Simulation summary

compound	space group	case	method	remark	ionisation energy [eV]
(31-2)-oriented Y3BiO3 surface	No. 12	-	DFT (PBEsol)	-	3.91
(100)-oriented YCu2ScS4 surface	No. 10	-	r2SCAN meta-GGA	-	5.22
(20-1)-oriented tantalum oxytriiodide surface	No. 12	-	r²SCAN+rVV10	-	5.76
(100)-oriented zinc pyroarsenate surface	No. 15	-	r2SCAN meta-GGA	-	7.99
(0001)-oriented Ca2AgO2Cl surface	No. 166	-	r2SCAN meta-GGA	-	6.75
(101)-oriented CaTi3O7 surface	No. 11	-	r2SCAN meta-GGA	-	7.09
(001)-oriented silicon diarsenide surface	No. 62	-	r2SCAN meta-GGA	-	5.52
(001)-oriented BaHf4N6 surface	No. 10	-	r2SCAN meta-GGA	-	1.24
BaAg2GeS4	Ama2	(100) surface	r²SCAN+rVV10	-	4.04
(001)-oriented Na2TiGeO5 surface	No. 129	-	r2SCAN meta-GGA	-	3.46
(10-10)-oriented ordered Cd0.25Zn0.75O surface	No. 186	-	r2SCAN meta-GGA	-	5.54
(010)-oriented vaterite-type samarium borate surface	No. 15	-	r2SCAN meta-GGA	4f levels left out	6.19